## gas-phase dissociation Ru(EtCp)Et⁺ → RuEt⁺ (rearranged) + EtCp
ωB97M-V//ωB97X-D3(BJ) results
remark: not checked against measurements
reaction energy for dissociation at 0 K: 4.40 eV

## amorphous SiO2 surface with 4.1 OH groups per nm², band of the antisymmetric C-H stretch of CH3 bonded to N (the higher in wavenumber of 2 such; 4 modes per cell) at the reacting site before the step O-H* + O-Hf(C5H5)(NMe2)2* → (O)2Hf(C5H5)(NMe2)* + HNMe2 (earlier: HfCp(NMe2)3 binds at O-H and loses NMe2 as HNMe2), cell area 1.5 nm²
DFT (PBEsol) results
remark: such values missed their lab check in r2SCAN+rVV10; one small patch, and a learned potential made the glass
intensity-weighted centroid of the harmonic frequencies: 2999 cm^-1

## hexagonal La2O3, V_O center, 6-fold La-coordinated O site, mean distance 2.73 Å, total magnetic moment 0 μB for q = +2 and 1 μB for q = +1, metastable configuration for q = +2
DFT (r2SCAN) results
remark: such barriers missed their lab check, and real ones can be far lower
classical activation energy for electron capture at charge +2, from the CC diagram: 0.19 eV
electron capture barrier from Marcus theory (initial charge state +2): 0.27 eV

## clean (100) surface of TiN, surface Ti atom (bonded to 5 N, and to N of the adsorbate; 0.1 Å below the adsorbate-free surface's top heavy atom) beside intact adsorbed NH3, surface concentration Γ = 0.86 nm⁻²
PBEsol ΔSCF on r2SCAN+rVV10 geometries results
remark: its lab check passed, but had no case like this
XPS chemical shift of Ti 2p3/2 from the substrate component: 0.11 eV

## low-density a-InGaZnO4 model with ρ = 5.53 g·cm⁻³, Zn atom (bonded to 4 O; 2.51 Å from the defect) at interstitial H (charge +1; as a hydroxyl; nearest metals Zn at 2.5 Å, Zn at 2.5 Å, In at 2.8 Å, Zn at 3.4 Å and In at 3.5 Å)
DFT (r2SCAN) results
remark: not checked against measurements; a learned potential made the glass; without the cell's charged background, about 0.2 eV higher per unit of positive charge; with the core hole its sign may differ
initial-state Zn 1s core-level binding energy shift relative to the Zn average in the defect-free film: -0.12 eV
change in the atom's initial-state Zn 1s binding energy on introducing the defect: 0.51 eV

## gaseous TaI3, name: tantalum triiodide
CCSD(T)//ωB97X-D3(BJ) results
remark: not checked against measurements; a ground state's spin is unsure; probably a little low, as the bonds to iodine come out too short
vertical electron affinity (VEA): 1.70 eV

## gas-phase dissociation GeH2(tBu) → GeH(tBu) + H
ωB97M-V//ωB97X-D3(BJ) results
remark: not checked against measurements
0 K bond dissociation energy: 2.36 eV

## amorphous In-Zn oxide (In:Zn = 2:1), O atom (bonded to 1 In and 3 Zn; 3.89 Å from the defect) at an O vacancy (charge +2; the missing O was bonded to 1 In and 3 Zn; nearest metals Zn at 2.0 Å, Zn at 2.0 Å, Zn at 2.3 Å, In at 2.7 Å and In at 3.3 Å)
LAK on r2SCAN geometries results
remark: such values missed their lab check; a learned potential made the glass
¹⁷O QCC (C_Q): -1.02 MHz

## hydroxylated α-Al2O3(0001) surface with 15.3 bridging OH groups per nm², surface O atom (bonded to H and Al, and to Sn of the adsorbate; donating 2 H bonds to O; 0.3 Å above the adsorbate-free surface's top heavy atom) beside intact adsorbed SnCl4, surface concentration Γ = 0.73 nm⁻²
r2SCAN on r2SCAN+rVV10 geometries results
remark: a bond of the surface opens
ground-state q_Bader(O): -1.40 e
final-state Bader charge of O, including the core-hole charge: -0.89 e

## H interstitial in 3:1:1 (In:Ga:Zn) amorphous In-Ga-Zn oxide, average over samples
DD-PBE0 + transition-state theory with r2SCAN prefactors results
remark: a learned potential made the glass; the activation energy is too high, to judge by measurements
log10(D [cm²/s]) (q = +1, T = 100 °C): -18.6
log10(D [cm²/s]) (q = +1, T = 200 °C): -14.9
log10(D [cm²/s]) (q = +1, T = 300 °C): -12.5
log10(D [cm²/s]) (q = +1, T = 400 °C): -10.9

## Si(100)-(2×1), with one H on each dimer atom, surface Si atom (bonded to H and 2 Si, and to In of the adsorbate; 0.1 Å above the adsorbate-free surface's top heavy atom) beside reacted InCl3 (inserted into a surface Si-Si bond), coverage 0.85 per nm²
r2SCAN on r2SCAN+rVV10 geometries results
remark: other products may be lower
ground-state q_Bader(Si): 0.50 e
final-state Bader charge of Si, including the core-hole charge: -0.60 e

## Ge substituting for one Al atom at a depth of 4.1 Å in Al/Co-terminated CoAl(110)
RPBE on rescaled rev-vdW-DF2 geometries results
remark: the same calculation in rev-vdW-DF2 missed its lab check on pure metals
Ge-for-Al substitution energy vs. solid germanium and aluminum: 0.88 eV

## CHC adsorbed on Si-terminated TaSi2(10-12)
r2SCAN+rVV10//rev-vdW-DF2 results
remark: the same calculation in rev-vdW-DF2 missed its lab check
ΔE_form (ref. CH4(g) and H2(g)): 2.39 eV

## wurtzite-type GaN with indium substituted on 16.7% of the cation sites, (0001) thin film under -2% biaxial strain, one quasirandom Ga40In8N48 supercell, monodomain state
r2SCAN+rVV10 results
remark: this method missed its lab check
effective piezoelectric coefficient d33,f of a clamped film along the film normal: 1.64 pm/V

## gaseous Sc(SiH3)Cl2, name: dichloro(silyl)scandium
CCSD(T)//ωB97X-D3(BJ) results
remark: not checked against measurements
IE_v: 9.28 eV
IE_ad (rearranged cation structure): 8.20 eV
vertical electron affinity (VEA): 1.56 eV
adiabatic EA: 1.83 eV
vertical photodetachment energy of the anion: 2.09 eV

## amorphous In-Ga oxide (In:Ga = 1:5), O atom (bonded to 2 In and 2 Ga at 1.88 to 2.40 Å), defect-free, quenched sample 2
LAK on r2SCAN geometries results
remark: such values missed their lab check; a learned potential made the glass
¹⁷O QCC (C_Q): -3.94 MHz

## rutile TiO2 supercell (8 formula units) containing 1 oxygen vacancy and 2 Sc substituting for Ti, lowest arrangement found, (110) film clamped to the lattice of RuO2, space group Imm2, the ideal rutile cell's axes a ≤ b
r2SCAN+rVV10 results
remark: this method missed its lab check; for one orientation of the dopants; r2SCAN+rVV10 missed a lab check of how strain shifts anatase's soft mode; undoped rutile TiO2 comes out much too soft
ω_soft (E ∥ a): 272 cm^-1
soft-mode wavenumber along b: 272 cm^-1
soft TO mode frequency for E ∥ c: 98 cm^-1
soft-mode dielectric strength normalised to the sum over all polar phonons (E ∥ a): 0.17
b-axis soft-mode contribution normalized to the b-axis ionic dielectric constant: 0.17
soft-mode share of the c-axis lattice permittivity: 0.18

## Ni3Si (nickel silicide) (space group Pm-3m), slip by 1/6[11-2] on the (111) plane, slip between atomic layers separated by 2.00 Å
DFT (r2SCAN) results
remark: not checked against measurements
peak restoring shear stress from the GSFE curve, normal-only relaxation: 9.62 GPa
generalized stacking fault energy (GSFE) at the end of the slip path, relaxed only normal to the fault plane: 709 mJ/m²

## amorphous In-Ga mixed oxide with a molar In-to-Ga ratio of 1:1, O atom (bonded to 3 Ga; 2.72 Å from the defect) at an O vacancy holding two H (charge 0; as two H on metals; the missing O was bonded to 1 In and 2 Ga; nearest metals Ga at 1.9 Å, Ga at 2.0 Å, In at 2.2 Å, In at 3.2 Å and Ga at 3.2 Å)
LAK on r2SCAN geometries results
remark: such values missed their lab check; a learned potential made the glass
¹⁷O QCC (C_Q): 3.86 MHz

## Cl atom transfer from adsorbed SiCl2I2 to the Si-terminated (112) surface of tetragonal WSi2, leaving SiClI2*
harmonic transition-state theory on optB88-vdW//rev-vdW-DF2 results
remark: the same calculation in rev-vdW-DF2 missed its lab check on barriers; further bonds break past the saddle
base-10 logarithm of the per-site reverse rate constant in s⁻¹ at 300 °C and unit coverages: 1.3
log10 of the reactive sticking probability at 300 °C: 0.0

## freestanding rutile-type GeO2 (P42/mnm) nanosheet with (001) faces and a thickness of 13 cation layers, zero adsorbate coverage
one-shot HSE06 on r2SCAN+rVV10 orbitals and geometries results
remark: not checked against measurements
γ_surf (mean of both faces): 2.19 J m⁻²
E − E_bulk(rutile, P42/mnm): 408.1 meV per cation

## MgIn3 (space group Pm-3m), (001) top surface, current along [100], single crystal with fully diffuse surfaces
r2SCAN + a Boltzmann size-effect model results
remark: not checked against measurements; its bulk resistivity comes from a calculation that missed its lab check
line resistivity at 295 K (5 nm CD, aspect ratio 1): 27.5 uOhm cm
line resistivity at 295 K (10 nm CD, aspect ratio 1): 17.5 uOhm cm
line resistivity at 295 K (20 nm CD, aspect ratio 1): 12.5 uOhm cm

## surface reaction CH3CH2OH_ads → CH2CH2OH_ads + H_ads on single-crystal Ni(111)
rev-vdW-DF2 results
remark: this method missed its lab check
intrinsic activation energy of the surface step, from the adsorbed reactant: 0.78 eV
apparent activation barrier, referenced to the gas-phase reactant: 0.12 eV

## beta-Si3N4, O_i center, charge 0, atom: O with 1 N at 1.52 Å and 1 Si at 1.80 Å, part of the defect
PBEsol ΔSCF on r2SCAN geometries results
remark: such values missed their lab check
O 1s BE shift referenced to the oxygen-on-nitrogen defect with charge +1: -2.42 eV

## ZnCl2 adsorbed on Rh(111)
rev-vdW-DF2 results
remark: some starts fell apart, so it may be short-lived
d(Zn_ads–Rh_surf), shortest: 2.53 Å
d(Cl_ads–Rh_surf), shortest: 2.49 Å
Zn-Cl bond length of the adsorbed species: 2.28 Å

## HBr adsorbed on Ge(100)-(2×1), with one OH and one H on each dimer, and every OH on the same side of the row, coverage 0.78 per nm², intact
ωB97M-V//r2SCAN+rVV10 results
remark: not checked against measurements; at best metastable, as a reacted form is lower in r2SCAN+rVV10
energy of adsorption, negative when adsorption is favorable: -0.32 eV

## gaseous IrI⁺, quartet, cation of: iridium monoiodide
ωB97X-D3(BJ) results
remark: the ion may have a lower form
ZPE correction: 0.017 eV
harmonic wavenumber (ω_e): 276 cm^-1

## bare monoclinic HfO2(-111), etch step *Hf + *OH + HCl(g) → *Hf-Cl + H2O(g) (HCl turning OH into H2O; once the site has reacted with 1 HCl), 1.31 nm² cell
RPBE//r2SCAN+rVV10 results
remark: not checked against measurements; a barrierless path may exist; other bonds change too
overall barrier including desorption (largest rise from any state to a later one): 0.19 eV

## gas-phase EI fragmentation pathway AlHBr2 + e⁻ → AlBr2 + H⁺ + 2e⁻
CCSD(T)//ωB97X-D3(BJ) results
remark: not checked against measurements
reaction threshold energy from thermochemistry at 0 K: 17.12 eV

## clean Ru(0001) surface, MoO2Cl2 adsorbed on a full inhibitor layer of acetic acid (bound by AcOH → C2H3O2* + ½ H2; 7.6 per nm²), less one molecule per cell,, 10 Pa gas pressure, 1.57 nm² cell
transition-state theory on r2SCAN+rVV10 results
remark: not checked against measurements; the adsorbed precursor is ionized, so this holds only at about one per cell; with estimated vibrations
log10(θ) at adsorption-desorption equilibrium for the intact molecule, 400 °C, reactions ignored: -8.2

## initially bare Al(110), after adsorbing 17.8 F per nm², reaction F(g) → F(surface), 0.90 nm² cell
r2SCAN+rVV10 results
remark: this method missed its lab check; a rebuilt layer, which a real surface needn't reach
mean differential reaction energy over the range from zero to this coverage: -5.72 eV

## gas-phase reaction MoOI3 → MoI3 + O
a collision-limit estimate on CCSD(T)//PBE0-D3(BJ) with Lindemann falloff results
remark: not checked against measurements
log k upper limit (base 10, k in s⁻¹) at 300 °C and 100 Pa N2: -37.8